DFT results

formula	theory	remark	result
Al31.3Hf11.6O30.8N26.3 glass	r2SCAN	a learned potential made the glass	DC dielectric constant 13.9
amorphous Al62Si38 oxynitride with 22% N	r2SCAN	a learned potential made the glass	DC dielectric constant 7.60
germanium-arsenic-tellurium glass (39 at.% Ge, 24 at.% As and 37 at.% Te)	r2SCAN with HSE06's shift	a learned potential made the glass	optical constant n at 1550 nm 4.655
amorphous Sn50Ge27Ga14Hf9 oxide	r2SCAN	a learned potential made the glass	DC dielectric constant 13.6
Al19.5Ca15Si7.1O58.4 glass	r2SCAN	a learned potential made the glass	DC dielectric constant 9.41
germanium-tellurium-selenium glass (42 at.% Ge, 29 at.% Te and 29 at.% Se)	r2SCAN with HSE06's shift	a learned potential made the glass	optical constant n at 1550 nm 3.727
Al14B14Si13.1O40.7N18.3 glass	r2SCAN	a learned potential made the glass	DC dielectric constant 6.42
amorphous Ge18Sn13Sb6Se63	r2SCAN with HSE06's shift	a learned potential made the glass; this method failed a lab check: Tauc gap, between like materials	calculated Tauc band gap 1.29 eV
germanium-antimony-tellurium-sulfur glass (10 at.% Ge, 28 at.% Sb, 37 at.% Te and 25 at.% S)	r2SCAN with HSE06's shift	a learned potential made the glass	optical constant n at 1550 nm 3.902
Zn32.7Hf8.5In3.6O55.2 glass	r2SCAN with HSE06's shift	a learned potential made the glass	optical constant n at 633 nm 2.035
La26.8Zr11O62.2 glass	r2SCAN with HSE06's shift	a learned potential made the glass	calculated Tauc band gap 5.12 eV; optical constant n at 633 nm 2.098
amorphous Si33Sr29B21Al17 oxide	r2SCAN+rVV10	a learned potential made the glass	density (d) 3.124 g/cm3; elastic modulus (E) 60.5 GPa; cation coordination number (mean) 4.68; average bond length d_avg 2.033 angstrom; E_form -3.08 eV atom⁻¹
Zr22.2Ti7.2La4.8O65.9 glass	r2SCAN+rVV10	a learned potential made the glass	density (d) 5.372 g/cm3; elastic modulus (E) 122 GPa; cation coordination number (mean) 6.52; average bond length d_avg 2.170 angstrom; E_form -3.62 eV atom⁻¹
germanium-antimony-sulfur glass (31 at.% Ge, 33 at.% Sb and 36 at.% S)	r2SCAN	a learned potential made the glass	DC dielectric constant 25.3
Si22.7B5.3P5.3O66.7 glass	r2SCAN	a learned potential made the glass	DC dielectric constant 3.93
Zr27La7.6O65.4 glass	r2SCAN	a learned potential made the glass	DC dielectric constant 24.8
germanium-tellurium-sulfur glass (42 at.% Ge, 28 at.% Te and 30 at.% S)	r2SCAN with HSE06's shift	a learned potential made the glass; this method failed a lab check: Tauc gap, between like materials	calculated Tauc band gap 0.732 eV
Ga14.3Sn9.5In7.9Zn7.9O60.3 glass	r2SCAN	a learned potential made the glass	DC dielectric constant 13.4
Al16.2Mg10.7Hf7.1Si5.5O60.4 glass	r2SCAN+rVV10	a learned potential made the glass	density (d) 4.412 g/cm3; elastic modulus (E) 122 GPa; cation coordination number (mean) 4.81; average bond length d_avg 1.912 angstrom; E_form -3.22 eV atom⁻¹
amorphous 50.5TiO₂–22.6BaO–19.4ZrO₂–7.5Nb₂O₅ (mol%)	r2SCAN+rVV10	a learned potential made the glass	density (d) 4.732 g/cm3; elastic modulus (E) 90.1 GPa; cation coordination number (mean) 6.39; average bond length d_avg 2.241 angstrom; E_form -3.36 eV atom⁻¹
germanium-tellurium-selenium glass (5 at.% Ge, 82 at.% Te and 13 at.% Se)	r2SCAN with HSE06's shift	a learned potential made the glass	optical constant n at 1550 nm 4.670
Si33Sr4.5O46.2N16.2 glass	r2SCAN with HSE06's shift	a learned potential made the glass	calculated Tauc band gap 5.57 eV; optical constant n at 633 nm 1.633
amorphous Ge40In12Se48	r2SCAN with HSE06's shift	a learned potential made the glass	optical constant n at 1550 nm 3.949
Sn23.4In6.5Hf4.5O65.6 glass	r2SCAN	a learned potential made the glass	DC dielectric constant 16.4
Ti22.9Nb8.9O68.2 glass	r2SCAN	a learned potential made the glass	DC dielectric constant 27.3
indium-antimony-selenium glass (5 at.% In, 38 at.% Sb and 57 at.% Se)	r2SCAN with HSE06's shift	a learned potential made the glass	optical constant n at 1550 nm 3.464
Al15.5B8.3P7.9Si4.3O64 glass	r2SCAN with HSE06's shift	a learned potential made the glass	calculated Tauc band gap 6.96 eV; optical constant n at 633 nm 1.510
La32Al8O60 glass	r2SCAN+rVV10	a learned potential made the glass	density (d) 5.857 g/cm3; elastic modulus (E) 89.6 GPa; cation coordination number (mean) 6.12; average bond length d_avg 2.380 angstrom; E_form -3.61 eV atom⁻¹
Hf20.3Lu15.8Si4.5O31.5N27.9 glass	r2SCAN+rVV10	a learned potential made the glass	density (d) 9.148 g/cm3; elastic modulus (E) 146 GPa; cation coordination number (mean) 5.60; average bond length d_avg 2.157 angstrom; E_form -2.68 eV atom⁻¹
Al19.5La14.4Si3.1Ti1.9O61 glass	r2SCAN	a learned potential made the glass	calculated bandgap with tail states 3.59 eV
HZO glass (Zr:Hf = 59:41)	r2SCAN with HSE06's shift	a learned potential made the glass	calculated Tauc band gap 5.12 eV; optical constant n at 633 nm 2.161
Si20Al12.2Ca4.8O63 glass	r2SCAN+rVV10	a learned potential made the glass	density (d) 2.514 g/cm3; elastic modulus (E) 74.9 GPa; cation coordination number (mean) 4.33; average bond length d_avg 1.826 angstrom; E_form -3.10 eV atom⁻¹